Simulation summary

Within DFT (PBEsol), Ga3Al2Sb3Se3 (Pmm2) is found to have a formation energy referenced to the Pmm2 phases of Al5Sb3Se3 and Ga5Sb3Se3 of 20.49 meV per atom.
Within HSE12s, GaAl4Sb3Se3 (Pmm2) (remark: doubtful: it includes the strain energy of another functional's geometry) is found to have a formation energy referenced to the Pmm2 phases of Al5Sb3Se3 and Ga5Sb3Se3 of -21.93 meV per atom.